Computed values

## Zr<sub>5</sub>Ge<sub>2</sub>Sb<sub>2</sub> (space group Cmcm)
r2SCAN+rVV10 results
theoretical band gap E<sub>g</sub>: 0.00 eV

## ordered Mg<sub>0.5</sub>Cd<sub>0.5</sub>Te<sub>0.5</sub>Se<sub>0.5</sub> (space group R3m)
HSE06+D3 results
theoretical band gap E<sub>g</sub>: 1.92 eV